Computed values

stannite Cu2HgGeTe4 [I-42m, No. 121]
functional: r²SCAN+rVV10
E_form: -0.12 eV atom⁻¹